Q: What does r²SCAN give for a zinc atom occupying a mercury lattice site in a sheet of ordered Cd0.5Hg0.5Te (1/8 substitution)?
A: The calculated widest gap near the Fermi level is 1.919 eV and the calculated gap between filled and empty levels is 1.919 eV.

Q: What does GGA-PBEsol give for layered LiCrO2 [R-3m] (remark: not the ground state)?
A: The calculated widest gap near the Fermi level is 0.875 eV and the calculated gap between filled and empty levels is 0.875 eV.

Task: estimate the HISS result for a silver atom occupying a copper lattice site in copper niobate (CuNb2O6) [P-1] (1/4 substitution) (remark: not the ground state; doubtful).
Answer: calculated widest gap near the Fermi level 3.115 eV
Experiment gives undoped CuNb2O6 (phase not stated) a band gap of 1.9 eV.

Task: estimate the r²SCAN result for a neutral vacant oxygen site (site 1 of 2) in Tl2Cr2PbO8 [R-3m] (26-atom host supercell).
Answer: calculated widest gap near the Fermi level 1.292 eV and calculated gap between filled and empty levels 0.000 eV

Task: estimate the DD-r²SCANH result for a lead atom occupying a germanium lattice site in GeSi4C4Sn [I-4] (1/4 substitution).
Answer: calculated widest gap near the Fermi level 1.492 eV and calculated gap between filled and empty levels 1.492 eV

Q: What does B1WC give for a palladium atom occupying a silicon lattice site in davemaoite (calcium metasilicate) [Pm-3m] (x_Pd = 12.5%)?
A: The calculated widest gap near the Fermi level is 3.040 eV and the calculated gap between filled and empty levels is 2.817 eV.

Q: What does PBEsol+D3(BJ) give for Lu substituting for Mg in Mg2GeO4 [Fd-3m] (1 in 8)?
A: The calculated widest gap near the Fermi level is 2.619 eV and the calculated gap between filled and empty levels is 0.000 eV.
Experimentally, Mg2GeO4 (spinel, Fd-3m) has an optical gap of 5.1 eV (film, spectroscopic ellipsometry).

Task: estimate the r²SCAN+D3(BJ) result for a neutral vacant selenium site (site 5 of 9) in ordered HfS0.2Se1.8 [P3m1] (45-atom host supercell).
Answer: calculated widest gap near the Fermi level 0.514 eV and calculated gap between filled and empty levels 0.000 eV